{"formula": "RaCa2Sn3Te3O18", "sg": "#149", "case": "temperature: 300", "xc": "r2SCAN meta-GGA", "phonon thermal conductivity κph in the direction where it is highest, from the Boltzmann equation with r2SCAN at 300 K [W/(m K)]": 6.86, "isotope-pure κph at T = 300 K, averaged over directions (BTE, r2SCAN) [W/(m K)]": 5.40, "four-phonon contribution to the total scattering rate of heat-carrying phonons at 300 K (BTE, r2SCAN) [%]": 5.4, "cutoff MFP giving half of the total lattice thermal conductivity at 300 K by the BTE with the r2SCAN meta-GGA [nm]": 25.4, "lattice contribution to the thermal conductivity along a at 300 K (Boltzmann transport, r2SCAN functional) [W/(m K)]": 6.86, "lattice thermal conductivity along the b axis at 300 K (BTE, r2SCAN) [W/(m K)]": 6.86}
{"formula": "CuZnAuSiTe4", "sg": "#82", "xc": "r²SCAN+rVV10", "phonon thermal conductivity κph in the direction where it is highest, from the Boltzmann equation with r2SCAN at 300 K [W/(m K)]": 1.10}
{"formula": "ordered W0.5Mo0.5SeS", "sg": "#187", "case": "temperature: 300", "xc": "r²SCAN+rVV10", "phonon thermal conductivity κph in the direction where it is highest, from the Boltzmann equation with r2SCAN at 300 K [W/(m K)]": 88.11, "isotope-pure κph at T = 300 K, averaged over directions (BTE, r2SCAN) [W/(m K)]": 69.60, "four-phonon contribution to the total scattering rate of heat-carrying phonons at 300 K (BTE, r2SCAN) [%]": 3.0, "cutoff MFP giving half of the total lattice thermal conductivity at 300 K by the BTE with the r2SCAN meta-GGA [nm]": 215.5, "lattice contribution to the thermal conductivity along a at 300 K (Boltzmann transport, r2SCAN functional) [W/(m K)]": 88.11, "lattice thermal conductivity along the b axis at 300 K (BTE, r2SCAN) [W/(m K)]": 88.11}
{"formula": "B3 beryllium telluride", "case": "temperature: 300", "xc": "r²SCAN+rVV10", "phonon thermal conductivity κph in the direction where it is highest, from the Boltzmann equation with r2SCAN at 300 K [W/(m K)]": 83.42, "isotope-pure κph at T = 300 K, averaged over directions (BTE, r2SCAN) [W/(m K)]": 168.91, "four-phonon contribution to the total scattering rate of heat-carrying phonons at 300 K (BTE, r2SCAN) [%]": 10.7, "cutoff MFP giving half of the total lattice thermal conductivity at 300 K by the BTE with the r2SCAN meta-GGA [nm]": 177.3, "lattice contribution to the thermal conductivity along a at 300 K (Boltzmann transport, r2SCAN functional) [W/(m K)]": 83.42, "lattice thermal conductivity along the b axis at 300 K (BTE, r2SCAN) [W/(m K)]": 83.42}
{"formula": "α-bismuth telluride", "xc": "r²SCAN+rVV10", "phonon thermal conductivity κph in the direction where it is highest, from the Boltzmann equation with r2SCAN at 300 K [W/(m K)]": 2.20}
{"formula": "gamma-lithium metaborate", "case": "temperature: 300", "xc": "r2SCAN meta-GGA", "phonon thermal conductivity κph in the direction where it is highest, from the Boltzmann equation with r2SCAN at 300 K [W/(m K)]": 37.77, "isotope-pure κph at T = 300 K, averaged over directions (BTE, r2SCAN) [W/(m K)]": 36.41, "four-phonon contribution to the total scattering rate of heat-carrying phonons at 300 K (BTE, r2SCAN) [%]": 4.0, "cutoff MFP giving half of the total lattice thermal conductivity at 300 K by the BTE with the r2SCAN meta-GGA [nm]": 72.1, "lattice contribution to the thermal conductivity along a at 300 K (Boltzmann transport, r2SCAN functional) [W/(m K)]": 33.94, "lattice thermal conductivity along the b axis at 300 K (BTE, r2SCAN) [W/(m K)]": 33.94}
{"formula": "InGe2SbTe6", "sg": "#146", "case": "temperature: 300", "xc": "r²SCAN+rVV10", "phonon thermal conductivity κph in the direction where it is highest, from the Boltzmann equation with r2SCAN at 300 K [W/(m K)]": 2.02, "isotope-pure κph at T = 300 K, averaged over directions (BTE, r2SCAN) [W/(m K)]": 1.60, "four-phonon contribution to the total scattering rate of heat-carrying phonons at 300 K (BTE, r2SCAN) [%]": 6.0, "cutoff MFP giving half of the total lattice thermal conductivity at 300 K by the BTE with the r2SCAN meta-GGA [nm]": 42.5, "lattice contribution to the thermal conductivity along a at 300 K (Boltzmann transport, r2SCAN functional) [W/(m K)]": 2.02, "lattice thermal conductivity along the b axis at 300 K (BTE, r2SCAN) [W/(m K)]": 2.02}
{"formula": "kesterite-type copper zinc germanium selenide", "case": "temperature: 300", "xc": "r2SCAN meta-GGA", "phonon thermal conductivity κph in the direction where it is highest, from the Boltzmann equation with r2SCAN at 300 K [W/(m K)]": 6.44, "isotope-pure κph at T = 300 K, averaged over directions (BTE, r2SCAN) [W/(m K)]": 6.47, "four-phonon contribution to the total scattering rate of heat-carrying phonons at 300 K (BTE, r2SCAN) [%]": 13.9, "cutoff MFP giving half of the total lattice thermal conductivity at 300 K by the BTE with the r2SCAN meta-GGA [nm]": 165.9, "lattice contribution to the thermal conductivity along a at 300 K (Boltzmann transport, r2SCAN functional) [W/(m K)]": 6.38, "lattice thermal conductivity along the b axis at 300 K (BTE, r2SCAN) [W/(m K)]": 6.38, "measured": "Cu2ZnGeSe4 (phase not stated): thermal conductivity = 3.21 W/(m K) (300 K)"}
{"formula": "Rb2UWSb2O12", "sg": "#3", "xc": "r2SCAN meta-GGA", "phonon thermal conductivity κph in the direction where it is highest, from the Boltzmann equation with r2SCAN at 300 K [W/(m K)]": 3.24}
{"formula": "BaTa2Se4", "sg": "#57", "case": "temperature: 300", "xc": "r2SCAN meta-GGA", "phonon thermal conductivity κph in the direction where it is highest, from the Boltzmann equation with r2SCAN at 300 K [W/(m K)]": 5.19, "isotope-pure κph at T = 300 K, averaged over directions (BTE, r2SCAN) [W/(m K)]": 3.89, "four-phonon contribution to the total scattering rate of heat-carrying phonons at 300 K (BTE, r2SCAN) [%]": 3.9, "cutoff MFP giving half of the total lattice thermal conductivity at 300 K by the BTE with the r2SCAN meta-GGA [nm]": 48.2, "lattice contribution to the thermal conductivity along a at 300 K (Boltzmann transport, r2SCAN functional) [W/(m K)]": 5.19, "lattice thermal conductivity along the b axis at 300 K (BTE, r2SCAN) [W/(m K)]": 1.88}
{"formula": "4H-germanium", "xc": "r2SCAN meta-GGA", "phonon thermal conductivity κph in the direction where it is highest, from the Boltzmann equation with r2SCAN at 300 K [W/(m K)]": 46.42}
{"formula": "Cs5TlSc2(BO3)4", "sg": "#2", "xc": "r2SCAN meta-GGA", "phonon thermal conductivity κph in the direction where it is highest, from the Boltzmann equation with r2SCAN at 300 K [W/(m K)]": 0.69}
{"formula": "PdPtS2", "sg": "#47", "case": "temperature: 300", "xc": "r2SCAN meta-GGA", "phonon thermal conductivity κph in the direction where it is highest, from the Boltzmann equation with r2SCAN at 300 K [W/(m K)]": 67.93, "isotope-pure κph at T = 300 K, averaged over directions (BTE, r2SCAN) [W/(m K)]": 55.44, "four-phonon contribution to the total scattering rate of heat-carrying phonons at 300 K (BTE, r2SCAN) [%]": 8.9, "cutoff MFP giving half of the total lattice thermal conductivity at 300 K by the BTE with the r2SCAN meta-GGA [nm]": 146.4, "lattice contribution to the thermal conductivity along a at 300 K (Boltzmann transport, r2SCAN functional) [W/(m K)]": 43.63, "lattice thermal conductivity along the b axis at 300 K (BTE, r2SCAN) [W/(m K)]": 67.93}
{"formula": "Ba3Tb4O9", "sg": "#4", "case": "temperature: 300", "xc": "r2SCAN meta-GGA", "phonon thermal conductivity κph in the direction where it is highest, from the Boltzmann equation with r2SCAN at 300 K [W/(m K)]": 1.28, "isotope-pure κph at T = 300 K, averaged over directions (BTE, r2SCAN) [W/(m K)]": 1.20, "four-phonon contribution to the total scattering rate of heat-carrying phonons at 300 K (BTE, r2SCAN) [%]": 12.0, "cutoff MFP giving half of the total lattice thermal conductivity at 300 K by the BTE with the r2SCAN meta-GGA [nm]": 6.3, "lattice contribution to the thermal conductivity along a at 300 K (Boltzmann transport, r2SCAN functional) [W/(m K)]": 1.19, "lattice thermal conductivity along the b axis at 300 K (BTE, r2SCAN) [W/(m K)]": 1.28}
{"formula": "CdGa3SnP5", "sg": "P1", "case": "temperature: 300", "xc": "r²SCAN+rVV10", "phonon thermal conductivity κph in the direction where it is highest, from the Boltzmann equation with r2SCAN at 300 K [W/(m K)]": 24.35, "isotope-pure κph at T = 300 K, averaged over directions (BTE, r2SCAN) [W/(m K)]": 25.40, "four-phonon contribution to the total scattering rate of heat-carrying phonons at 300 K (BTE, r2SCAN) [%]": 10.9, "cutoff MFP giving half of the total lattice thermal conductivity at 300 K by the BTE with the r2SCAN meta-GGA [nm]": 490.1, "lattice contribution to the thermal conductivity along a at 300 K (Boltzmann transport, r2SCAN functional) [W/(m K)]": 23.31, "lattice thermal conductivity along the b axis at 300 K (BTE, r2SCAN) [W/(m K)]": 24.31}
{"formula": "InSnGeAs", "sg": "#160", "case": "temperature: 300", "xc": "r²SCAN+rVV10", "remark": "without scattering by electrons", "phonon thermal conductivity κph in the direction where it is highest, from the Boltzmann equation with r2SCAN at 300 K [W/(m K)]": 24.36, "isotope-pure κph at T = 300 K, averaged over directions (BTE, r2SCAN) [W/(m K)]": 24.92, "lattice contribution to the thermal conductivity along a at 300 K (Boltzmann transport, r2SCAN functional) [W/(m K)]": 23.98, "lattice thermal conductivity along the b axis at 300 K (BTE, r2SCAN) [W/(m K)]": 23.98, "κL along c at 300 K (r2SCAN-BTE) [W/(m K)]": 24.36}